Calculated properties

Formula & Symmetry & Theory & Mean separation ⟨d⟩ between selenium and its 6 closest neighbors [Å] & Mean separation ⟨d⟩ between sulfur and its 6 closest neighbors [Å] \\
\hline
Na2ScSbSe3S & Pm & DFT (PBEsol) & 2.877 & 2.817 \\